Computed values

crystal & symmetry & case & method & remark & top zone-centre optical mode [cm-1] \\
\hline
K2CdSnS4 & I-42m & - & r2SCAN & without LO-TO splitting & 355 \\
Be3ZnO4 & I-42m & - & PBEsol & without LO-TO splitting & 786 \\
Sn2CdS2Se & P3m1 & - & r2SCAN & without LO-TO splitting & 227 \\
ordered In0.75Ga0.25P0.25As0.75 & R3m & - & PET-OMAD-S (machine-learned potential) & without LO-TO splitting & 313 \\
Ca2AlNbO6 & I4/m & - & optPBE-vdW & without LO-TO splitting & 823 \\
NbTiSi & I4/mmm & in the unit cell of ZrTiSi & PBEsol & without LO-TO splitting & 345 \\
ordered Cd0.25Zn0.75S0.75Te0.25 & Cm & uniaxially strained by +3% along [100], zero transverse strain & r2SCAN & without LO-TO splitting & 290 \\
ordered Sr0.5Ca0.5In2O4 & F-43m & - & r2SCAN & without LO-TO splitting & 613 \\
Cu2GeS2Se & Imm2 & - & HISS & without LO-TO splitting & 434 \\
ordered YPd2Sn0.5Si1.5 & Amm2 & in the unit cell of Y2Mn4SnSi3 & PBEsol & without LO-TO splitting & 468 \\
IrGe2 & I4/mcm & - & PBEsol & without LO-TO splitting & 264 \\
YCuS2 & P3m1 & - & HSE06 & without LO-TO splitting & 334 \\
CaRuO4 & I41/a & biaxially strained by -0.5% in the (001) plane & r2SCAN & without LO-TO splitting & 837 \\
WTiSe3Te & P3m1 & biaxially strained by -3% in the (0001) plane & r²SCAN+D3(BJ) & without LO-TO splitting & 359 \\
ScAgSe2 & R3m & uniaxially strained by +3% along [0001], zero transverse strain & r2SCAN & without LO-TO splitting & 275 \\
SiF4 & I-43m & - & PBEsol+D3 & without LO-TO splitting & 962 \\
CoPt4Ni & P4/mmm & +1.5% uniaxial strain along [100] & MACE-MPA-0 (machine-learned potential) & without LO-TO splitting & 226 \\
Fe3Al2Sn & P-3m1 & - & r2SCAN & without LO-TO splitting & 303 \\
Fr2MoAgBr6 & Fm-3m & - & HSE06 & without LO-TO splitting & 206 \\
CuCd2InS4 & I-42m & - & r2SCAN & without LO-TO splitting & 306 \\
Ba2GeO4 & I4/mmm & - & r²SCAN+D3(BJ) & without LO-TO splitting & 540 \\
PbGe3Se2Te2 & Cm & - & PBEsol & without LO-TO splitting & 173 \\
K2NiF2Br2 & C2/m & - & PBEsol & without LO-TO splitting & 443 \\
Rb3RhH6 & Fm-3m & - & PET-OMat-S (machine-learned potential) & without LO-TO splitting & 1852 \\